compound & space group & case & method & remark & result \\
\hline
RuVCoGa & #216 & lattice parameters set to RuFeCoGa values & r2SCAN meta-GGA & - & mean density of states in a window of roughly ±0.2 eV centred on EF 0.587 states/eV per atom; avg. Fermi velocity vF 2.426 10⁵ m/s; spin polarisation near the Fermi level 92.32 %; max. atomic spin moment ms 1.120 μ_B \\
Co4NiCu3 & #166 & at 2.5 GPa & r2SCAN meta-GGA & - & mean density of states in a window of roughly ±0.2 eV centred on EF 0.801 states/eV per atom; spin polarisation near the Fermi level -64.18 %; max. atomic spin moment ms 1.859 μ_B \\
PdAg & #227 & - & HSE06 hybrid DFT & - & mean density of states in a window of roughly ±0.2 eV centred on EF 0.316 states/eV per atom \\
In2B3As3Sb2 & #44 & - & r2SCAN meta-GGA & - & mean density of states in a window of roughly ±0.2 eV centred on EF 0.406 states/eV per atom \\
La4Ir3Zn & #25 & uniaxial strain ε = +4.5% along [100] & SG4 & - & mean density of states in a window of roughly ±0.2 eV centred on EF 0.668 states/eV per atom; strain-induced change in total energy 8.113 meV/atom; uniaxial stress σ (positive in tension) 2.420 GPa \\
Co2PtNi & #123 & - & SOGGA11 & - & mean density of states in a window of roughly ±0.2 eV centred on EF 1.222 states/eV per atom; avg. Fermi velocity vF 2.859 10⁵ m/s; spin polarisation near the Fermi level -69.63 %; max. atomic spin moment ms 1.803 μ_B; MAE (positive for easy axis) 0.214 meV/atom; MAE per unit volume (positive for easy-axis anisotropy) 2.727 MJ/m³ \\
La2HfRh4Ge3 & #115 & +2% (100) biaxial strain, out-of-plane dimension fixed & r2SCAN-L & - & mean density of states in a window of roughly ±0.2 eV centred on EF 0.555 states/eV per atom \\
niobium tetrafluoride & #139 & ε_biax = +3% in the (001) plane & r2SCAN+D3(BJ) & doubtful: the average over energy may be far from the value at the Fermi level itself, and can even change the other way & mean density of states in a window of roughly ±0.2 eV centred on EF 0.360 states/eV per atom \\
TiNiFe2Ir2Al2 & #115 & - & DFT (PBEsol) & not the ground state & mean density of states in a window of roughly ±0.2 eV centred on EF 0.889 states/eV per atom; spin polarisation near the Fermi level -42.63 %; max. atomic spin moment ms 1.214 μ_B; MAE (positive for easy axis) -0.115 meV/atom; MAE per unit volume (positive for easy-axis anisotropy) -1.458 MJ/m³; orbital moment m_orb of the most strongly magnetic element 0.030 μ_B \\
Co2Pd2Ni3 & #8 & - & OFR2 & - & mean density of states in a window of roughly ±0.2 eV centred on EF 1.051 states/eV per atom; spin polarisation near the Fermi level -75.43 %; max. atomic spin moment ms 1.892 μ_B \\
MnIrCoSn & #216 & uniaxial strain ε = -2% along [110] & r2SCAN meta-GGA & - & mean density of states in a window of roughly ±0.2 eV centred on EF 0.270 states/eV per atom; avg. Fermi velocity vF 6.497 10⁵ m/s; spin polarisation near the Fermi level 61.06 %; max. atomic spin moment ms 3.642 μ_B \\
Ag9Cu & #12 & uniaxially strained by +2% along [001], zero transverse strain & DFT (PBEsol) & - & mean density of states in a window of roughly ±0.2 eV centred on EF 0.244 states/eV per atom; strain-induced change in total energy 3.260 meV/atom; uniaxial stress σ (positive in tension) 3.262 GPa \\